First-principles data

formula  space group  method  interband ε<sub>2</sub> at 0.5 eV  interband ε<sub>2</sub> at 0.75 eV  interband ε<sub>2</sub> at 1 eV  interband ε<sub>2</sub> at 1.25 eV  interband ε<sub>2</sub> at 1.5 eV  interband ε<sub>2</sub> at 2 eV
NaSrAg<sub>2</sub>Te<sub>4</sub>  I4mm, no. 107  r2SCAN+rVV10  21  5.7  2.6  1.5  0.99  0.90